Simulation summary

Compound, System, Functional, Remark, Isotropic ¹⁷O hyperfine coupling [MHz], Principal ¹⁷O hyperfine value (smallest in size) [MHz], Principal ¹⁷O hyperfine value (middle in size) [MHz], Principal ¹⁷O hyperfine value (largest in size) [MHz]
amorphous InZnO_x (In/Zn = 1/1), "O atom (neighbours Zn at 2.10 Å (which has 4 O), In at 2.11 Å (5 O), In at 2.16 Å (6 O), In at 2.25 Å (5 O); 2.43 Å from the defect) at interstitial H (charge 0; as H on metal; nearest metals Zn at 1.8 Å, Zn at 1.8 Å, In at 2.9 Å, In at 3.0 Å and Zn at 3.2 Å)", LAK on r2SCAN geometries, a learned potential made the glass; the structure isn't a minimum in HSE06; this form is never the stable one in HSE06, -30.3, -16.4, -16.6, -57.7
amorphous GaZnO_x (Ga/Zn = 1/5), "O atom (neighbours Ga at 1.87 Å (which has 4 O), Zn at 1.93 Å (3 O), Zn at 2.00 Å (3 O), Zn at 2.11 Å (4 O); 2.87 Å from the defect) at an O vacancy (charge +1; the missing O was bonded to 4 Zn; nearest metals Zn at 1.8 Å, Zn at 2.1 Å, Zn at 2.3 Å, Zn at 2.5 Å and Zn at 3.4 Å)", LAK on r2SCAN geometries, not checked against measurements; a learned potential made the glass; this form is never the stable one in HSE06, -76.0, -66.0, -66.0, -96.0
amorphous GaZnO_x (Ga/Zn = 1/1), "O atom (neighbours Ga at 1.85 Å (which has 4 O), Ga at 1.86 Å (4 O), Ga at 1.88 Å (4 O); H at 2.22 Å; 2.22 Å from the defect) at interstitial H (charge 0; as H on metal; nearest metals Zn at 1.8 Å, Ga at 2.6 Å, Ga at 2.7 Å, Ga at 2.8 Å and Ga at 2.9 Å)", HSE06 on r2SCAN geometries, a learned potential made the glass; this form is never the stable one in HSE06, -28.5, -17.6, -17.6, -50.4
am-InGaZnO4, "O atom (neighbours Zn at 1.87 Å (which has 4 O), In at 2.08 Å (5 O), In at 2.16 Å (6 O), Zn at 2.32 Å (4 O); 2.36 Å from the defect) at an O vacancy holding two H (charge +1; as two H on metals; the missing O was bonded to 2 In, 1 Ga and 1 Zn; nearest metals Ga at 2.1 Å, In at 2.2 Å, Zn at 2.3 Å, In at 2.5 Å and Zn at 3.2 Å)", LAK on r2SCAN geometries, a learned potential made the glass; the structure isn't a minimum in HSE06; this form is never the stable one in HSE06, -57.0, -27.0, -28.0, -116
amorphous In-Ga-Zn oxide (In:Ga:Zn = 1:1:2), "O atom (neighbours Zn at 1.99 Å (which has 4 O), Zn at 2.06 Å (4 O), In at 2.10 Å (5 O), In at 2.12 Å (4 O); 2.98 Å from the defect) at an O vacancy holding one H (charge 0; as H on metal; the missing O was bonded to 1 In and 3 Zn; nearest metals Zn at 1.7 Å, In at 1.9 Å, Zn at 2.1 Å, Zn at 2.6 Å and Zn at 3.5 Å)", HSE06 on r2SCAN geometries, not checked against measurements; a learned potential made the glass; it may ionize in a larger cell; this form is never the stable one in HSE06, -55.3, -46.5, -46.6, -72.8
amorphous In-Ga-Zn-O (In:Ga:Zn = 2:1:3), "O atom (neighbours Zn at 1.92 Å (which has 4 O), Ga at 2.02 Å (5 O), In at 2.26 Å (5 O), In at 2.37 Å (5 O); 2.54 Å from the defect) at an O vacancy (charge +1; the missing O was bonded to 2 In and 2 Zn; nearest metals In at 1.8 Å, Zn at 1.8 Å, Zn at 2.4 Å, In at 2.4 Å and Zn at 3.7 Å)", LAK on r2SCAN geometries, not checked against measurements; a learned potential made the glass; it may ionize in a larger cell; this form is never the stable one in HSE06, -42.5, -31.1, -31.3, -65.2
amorphous In-Ga-Zn oxide (In:Ga:Zn = 2:1:2), "O atom (neighbours Zn at 1.88 Å (which has 4 O), Zn at 2.01 Å (4 O), In at 2.16 Å (4 O), In at 2.21 Å (5 O); 3.21 Å from the defect) at an O vacancy (charge +1; the missing O was bonded to 1 In, 1 Ga and 1 Zn; nearest metals In at 2.1 Å, Zn at 2.2 Å, Ga at 2.5 Å, Zn at 3.4 Å and Zn at 3.5 Å)", r2SCAN, not checked against measurements; a learned potential made the glass; it may ionize in a larger cell; this form is never the stable one in HSE06, -70.3, -61.4, -61.4, -88.1
amorphous InGaO_x (In/Ga = 1/5), "O atom (neighbours Ga at 1.82 Å (which has 4 O), Ga at 1.85 Å (4 O), In at 2.10 Å (4 O); 2.69 Å from the defect) at an O vacancy holding one H (charge 0; as H on metal; the missing O was bonded to 1 In and 2 Ga; nearest metals Ga at 1.8 Å, In at 2.1 Å, Ga at 2.7 Å, Ga at 3.5 Å and Ga at 3.6 Å)", LAK on r2SCAN geometries, not checked against measurements; a learned potential made the glass; it may ionize in a larger cell; this form is never the stable one in HSE06, -121, -112, -112, -137
amorphous Ga-Zn oxide (Ga:Zn = 1:2), "O atom (neighbours Zn at 1.88 Å (which has 4 O), Zn at 1.98 Å (4 O), Ga at 2.09 Å (4 O), Zn at 2.10 Å (4 O); 3.03 Å from the defect) at an O vacancy (charge +1; the missing O was bonded to 1 Ga and 3 Zn; nearest metals Ga at 1.9 Å, Zn at 2.2 Å, Zn at 2.3 Å, Zn at 2.5 Å and Zn at 3.5 Å)", r2SCAN, not checked against measurements; a learned potential made the glass; it may ionize in a larger cell; this form is never the stable one in HSE06, -90.0, -82.0, -82.0, -106
amorphous In-Ga-Zn-O (In:Ga:Zn = 1:2:1), "O atom (neighbours Ga at 1.86 Å (which has 4 O), Zn at 1.89 Å (5 O), Ga at 1.92 Å (3 O), Zn at 2.41 Å (5 O); 2.72 Å from the defect) at an O vacancy (charge +1; the missing O was bonded to 2 Ga and 1 Zn; nearest metals Ga at 1.6 Å, Zn at 2.6 Å, Ga at 2.7 Å, Ga at 2.9 Å and Ga at 3.1 Å)", LAK on r2SCAN geometries, not checked against measurements; a learned potential made the glass; this form is never the stable one in HSE06, -76.4, -65.6, -65.8, -98.0
amorphous InZnO_x (In/Zn = 1/5), "O atom (neighbours Zn at 1.95 Å (which has 4 O), Zn at 1.98 Å (4 O), Zn at 2.02 Å (4 O), Zn at 2.03 Å (4 O); 2.31 Å from the defect) at interstitial H (charge 0; as H on metal; nearest metals Zn at 1.7 Å, Zn at 1.7 Å, Zn at 2.4 Å, Zn at 2.7 Å and Zn at 2.8 Å)", r2SCAN, a learned potential made the glass; this form is never the stable one in HSE06, -45.0, -18.0, -18.0, -98.0
amorphous In-Ga-Zn oxide (In:Ga:Zn = 1:3:6), "O atom (neighbours Ga at 1.89 Å (which has 5 O), Ga at 1.90 Å (3 O), In at 2.16 Å (6 O), Zn at 2.32 Å (5 O); 3.0 Å from the defect) at an O vacancy holding one H (charge 0; as H on metal; the missing O was bonded to 1 Ga and 2 Zn; nearest metals Ga at 1.7 Å, Zn at 1.8 Å, Zn at 2.2 Å, Zn at 2.6 Å and Ga at 3.2 Å)", HSE06 on r2SCAN geometries, not checked against measurements; a learned potential made the glass; this form is never the stable one in HSE06, -39.7, -32.7, -32.9, -53.4